DFT results

Within PBE+D3(BJ), a 2D sheet of SnMgO2I2 (Pmm2) (N = 2 layers) is found to have a D(E) averaged from about 0.2 eV below to about 0.2 eV above E_F of 0.298 states/eV per atom.
the ZnHgSe2(11-20) surface (P3m1) (t_film = 8.3 Å) was studied in SevenNet-l3i5 (machine-learned potential), where its E_surf equals 0.14 J/m².
the HgCdSTe(11-20) surface (R3m) (t_film = 4.4 Å) was studied in HSE06, where its calculated energy gap equals 2.37 eV.
Within PBEsol, a neutral Co-site vacancy in CoFe7 (I4/mmm) ((001)-oriented, in-plane biaxial strain of -2.4%, supercell size 32 atoms) is found to have a D(E) averaged from about 0.4 eV below to about 0.4 eV above E_F of 0.884 states/eV per atom, a spin polarization near the Fermi level of 16.13 %, a net spin magnetization integrated over the cell of 68.68 Bohr magnetons and a largest on-site spin moment of 2.412 Bohr magnetons.
Within r2SCAN, W4InAlAg2O16 (P2) is found to have an alloy formation enthalpy from the P2/c parent compounds AgInW2O8 and AgAlW2O8 of 13.53 meV per atom.
Within PBEsol, a neutral Si-on-Zn antisite defect in ZnSiO3 (R32) (40-atom supercell) is found to have a mean radial displacement of the defect's first coordination shell (positive outward) of -0.211 Å and a max. displacement of host atoms of 0.420 Å.
A (001) film of TaC (about 9 Å thick, with Zr for the outermost Ta) was studied in PBEsol, where its work function equals 3.24 eV.
Within HSE06@PBE, a S substitutional on Cl (9-fold site) in SrBaF2Cl2 (Imma) (site fraction 1/8) is found to have a calculated maximum gap around the Fermi energy of 3.849 eV, a calculated E_LUMO − E_HOMO of 1.921 eV, a net spin magnetization integrated over the cell of 1 Bohr magnetons and a largest on-site spin moment of 0.436 Bohr magnetons.
Within PBE0+D3(BJ)-ATM, the (11-20) surface of ScCdInO4 (R3m) (5.1 Å film) is found to have a calculated energy gap of 3.60 eV.
the Nowotny–Juza CdLiAs(110) surface (t_film = 8.9 Å) was studied in PBE, where its calculated E_g^dir equals 0.528 eV.
Sc4InAl2N7 (Cm) was studied in SCAN, where its calculated energy gap equals 1.35 eV.
Within TPSS, the VScSi2(100) surface (Pmn21) (t_film = 7.2 Å) (remark: doubtful: it includes the strain energy of another functional's geometry) is found to have an E_surf of 1.80 J/m².
Within revPBE, the hexagonal MoP(11-20) surface (t_film = 9.6 Å) (remark: doubtful: it includes the strain energy of another functional's geometry) is found to have an E_surf of 2.30 J/m².
Within PBEsol, the (11-20) surface of GaAlN2 (R3m) (9.4 Å film) is found to have a calculated E_g^dir of 2.154 eV.
Within LDA, GaAlNAs (P2221) (remark: doubtful) is found to have a D(E) averaged from about 0.4 eV below to about 0.4 eV above E_F of 0.127 states/eV per atom.
Within PBE, a neutral S-on-W antisite (site 1 of 2) in SnW2MoS8 (P3m1) (36-atom cell, from the pure elements) (remark: doubtful: it includes the strain energy of another functional's geometry) is found to have a defect formation energy of 5.40 eV.
Within PET-OMAD-S (machine-learned potential), the wurtzite CdTe(10-10) surface (P63mc) (t_film = 7.9 Å) is found to have an E_surf of 0.22 J/m².
Within r2SCAN, NiCoSi4 (Pmmn) is found to have a formation energy from the elements of -0.43 eV per atom.
Within HSE06, a 2D sheet of BiSbSeTe2 is found to have a calculated maximum gap around the Fermi energy of 1.054 eV and a calculated E_LUMO − E_HOMO of 1.054 eV.
Within PBE, the TlSe(10-10) surface (P63/mmc) (t_film = 17.9 Å) is found to have a mean nearest-neighbor separation of 2.937 Å, a geometric slab thickness excluding atomic radii of 15.07 Å and a minimum nearest-neighbour distance of 2.871 Å.
kotoite (Mg3B2O6) was studied in PBE0@PBE, where its calculated maximum gap around the Fermi energy equals 8.040 eV and its calculated E_LUMO − E_HOMO equals 8.040 eV.
Within LDA, the (11-20) surface of MnZnS2 (P3m1) (3.8 Å film) (remark: not the ground state) is found to have a largest on-site spin moment of 4.721 Bohr magnetons.
Within PBE, Ag substituting for Cd in α-CdSO4 (Pmn21) (1 in 4) is found to have a substitutional energy of 2.96 eV.
A Sn substitutional on Al (next to 8 Al, 2 W and 2 Zr) in Al6WZr (C2/m) (2.78% Sn doping, +1% biaxial strain in the (001) plane ({101} in the parent tetragonal cell)) was studied in PBEsol, where its D(E) averaged from about 0.4 eV below to about 0.4 eV above E_F equals 0.315 states/eV per atom.